{"formula": "polar o-Hf0.5Zr0.5O2 with 6.25% of the cations replaced by Ti", "case": "film constrained in plane to the (001) net of the polar phase, biaxially strained by -3%, own lowest-energy orientation, alloy modeled by one Hf15Zr15Ti2O64 SQS", "xc": "r²SCAN+rVV10", "average Bader charge of Ti [e]": 2.35, "average Bader charge of Hf [e]": 2.73, "average Bader charge of Zr [e]": 2.69, "average Bader charge of O [e]": -1.34}
{"formula": "tetragonal (P42/nmc) ZrO2 doped with 12.5 at.% Ti (cation basis)", "case": "film constrained in plane to the (111) net of the polar phase, biaxially strained by 0%, own lowest-energy orientation, alloy modeled by one Zr28Ti4O64 SQS", "xc": "r²SCAN+rVV10", "remark": "the tetragonal cell is distorted, and is tetragonal only on average", "average Bader charge of Ti [e]": 2.34, "average Bader charge of Zr [e]": 2.70, "average Bader charge of O [e]": -1.33}
{"formula": "tetragonal (P42/nmc) HfO2 doped with 6.25 at.% Ti (cation basis)", "case": "film constrained in plane to the (111) net of the polar phase, biaxially strained by -1%, own lowest-energy orientation, alloy modeled by one Hf30Ti2O64 SQS", "xc": "r²SCAN+rVV10", "remark": "the tetragonal cell is distorted, and is tetragonal only on average", "average Bader charge of Ti [e]": 2.33, "average Bader charge of Hf [e]": 2.73, "average Bader charge of O [e]": -1.35}
{"formula": "TiSi2", "sg": "Fddd, orthorhombic", "xc": "r²SCAN", "average Bader charge of Ti [e]": 1.25, "average Bader charge of Si [e]": -0.62}
{"formula": "tetragonal (P42/nmc) ZrO2 doped with 6.25 at.% Ti (cation basis)", "case": "film constrained in plane to the (001) net of the polar phase, biaxially strained by -2%, own lowest-energy orientation, alloy modeled by one Zr30Ti2O64 SQS", "xc": "r²SCAN+rVV10", "average Bader charge of Ti [e]": 2.33, "average Bader charge of Zr [e]": 2.69, "average Bader charge of O [e]": -1.33}
{"formula": "HfO2 with the monoclinic P21/c structure and 25% cationic substitution by Ti", "case": "fully relaxed, single Hf24Ti8O64 SQS", "xc": "r²SCAN+rVV10", "average Bader charge of Ti [e]": 2.35, "average Bader charge of Hf [e]": 2.72, "average Bader charge of O [e]": -1.31}
{"formula": "Hf0.5Zr0.5O2 with the monoclinic P21/c structure and 3.12% cationic substitution by Ti", "case": "fully relaxed, single Zr16Hf15TiO64 SQS", "xc": "r²SCAN+rVV10", "average Bader charge of Ti [e]": 2.35, "average Bader charge of Hf [e]": 2.72, "average Bader charge of Zr [e]": 2.68, "average Bader charge of O [e]": -1.35}
{"formula": "polar o-HfO2 with 12.5% of the cations replaced by Ti", "case": "(111) epitaxial film, 0% biaxial strain, alloy modeled by one Hf28Ti4O64 SQS", "xc": "r²SCAN+rVV10", "average Bader charge of Ti [e]": 2.36, "average Bader charge of Hf [e]": 2.73, "average Bader charge of O [e]": -1.34}
{"formula": "a random bcc W0.833Ti0.167 alloy", "xc": "r²SCAN", "average Bader charge of Ti [e]": 1.20, "average Bader charge of W [e]": -0.24}